Calculated properties

[r²SCAN] BaRh5P3 in P4/nmm: B_0 = 75 GPa
[r²SCAN+rVV10] triclinic CaYSi2Te6 in P-1, #2: E_f = -0.79 eV/atom
[r²SCAN+U] Tl2W3O12 in Pbcn: V/N = 19.6 Å^3/atom
[r²SCAN] orthorhombic Mo3C2 in Cmcm, #63, (130) surface: surface energy = 2.08 J m-2
[r²SCAN+rVV10] delafossite CuAlO2 in R-3m, #166: shear modulus G = 89 GPa, elastic modulus = 231 GPa
[optB86b-vdW] tetragonal Re2GaGe2 in I4/mmm, #139: V/N = 14.6 Å^3/atom
[PBEsol] Ba2Sc8Ir5Cu3 in I4/mmm, (001) surface: surface energy = 0.21 J m-2
[r²SCAN+rVV10] hexagonal Na2Cd in P6_3/mmc, #194: shear modulus G = 3 GPa, elastic modulus = 9 GPa
[r²SCAN] LiLuF4 in I41/a: magnetic moment per atom = 0.00 μB/atom
[r²SCAN] sigma-phase W2Ir: V/N = 15.4 Å^3/atom
[r²SCAN] tetragonal Y2RuIr in P4/mmm, #123, (101) surface: surface energy = 1.68 J m-2
[r²SCAN] NaCaBiWO6 in Pna21: magnetic moment per atom = 0.00 μB/atom
[r²SCAN] tetragonal Nb5WOs2 in P-4m2, #115, (221) surface: surface energy = 3.08 J m-2
[HSE06] triclinic BiSb3O6 in P-1, #2: computed band gap E_g = 3.19 eV
[r²SCAN] orthorhombic Cu2PtI3 in Imm2, #44, (110) surface: surface energy = 0.01 J m-2
[r²SCAN] Ag2In8Sb4As3Te3 in C2: computed band gap E_g = 0.00 eV
[r²SCAN] tetragonal Nb3Ir3Pt2 in P4_2/n, #86, (101) surface: surface energy = 2.66 J m-2
[r²SCAN+rVV10] orthorhombic Cs2HgCd2Te4 in Ibam, #72: magnetic moment per atom = 0.00 μB/atom
[r²SCAN+rVV10] Ge3Te4 in R-3m: V/N = 27.2 Å^3/atom
[r²SCAN] orthorhombic LiTiTa2N4 in Pnnm, #58, spin polarisation off: V/N = 9.8 Å^3/atom
[r²SCAN] cubic Sc2CoIn in Fm-3m, #225: largest atom-resolved magnetic moment = 1.79 Bohr magnetons, saturation magnetization = 0.00 T, absolute value of the spin polarization at E_F = 0.00 %, energy of the lowest non-ferromagnetic order relative to the ferromagnetic state = -19 meV per magnetic atom
[r²SCAN+rVV10] Sr2CdF6 in I4/mmm, (103) surface: surface energy = 0.52 J m-2
[r²SCAN] orthorhombic Sr3PbSe4 in Cmcm, #63: r2SCAN high-frequency relative permittivity = 7.29
[revTPSS] tetragonal Ir2ZnB2 in I4/mmm, #139: magnetic moment per atom = 0.00 μB/atom
[r²SCAN] rhombohedral Ca2MgSe2F2 in R-3m, #166, (01-18) surface: surface energy = 0.49 J m-2
[r²SCAN] orthorhombic Ga4GeBiAs2 in Pmm2, #25: V/N = 24.8 Å^3/atom
[r²SCAN] PdTi8As4Te8 in P3m1: shear modulus G = 25 GPa, elastic modulus = 64 GPa
[r²SCAN+rVV10] cubic Cs6CdCl8 in Fm-3m, #225: D_calc = 3.18 g/cm^3, formation energy ΔE_cp relative to the most competing phases = 64 meV/atom, cohesive energy = 3.22 eV/atom
[revTPSS] Ce3BiO4 in P4/mmm (remark: the magnetic order is undecided): largest atom-resolved magnetic moment = 0.51 Bohr magnetons, saturation magnetization = 0.13 T, absolute value of the spin polarization at E_F = 86 %, energy of the lowest non-ferromagnetic order relative to the ferromagnetic state = 0.0 meV per magnetic atom
[r²SCAN+rVV10] monoclinic Ga3Sb17 in Cm, #8: D_calc = 6.32 g/cm^3, formation energy ΔE_cp relative to the most competing phases = 36 meV/atom, cohesive energy = 2.86 eV/atom, electronic density of states at the Fermi level N(E_F) = 0.06 per eV per atom
[the study of a defect (r²SCAN, against HSE06's band edges)] MgGa2SiAs4 in I-42m, interstitial H: defect formation energy at mid-gap under the most favorable growth conditions = 1.81 eV
[r²SCAN+U] triclinic LaMn2AuTe2O12 in P-1, #2, (001) surface: adsorption energy E_ads of H2O on a surface metal or metalloid cation = -0.88 eV, adsorption energy E_ads of NH3 on a surface metal or metalloid cation = -2.05 eV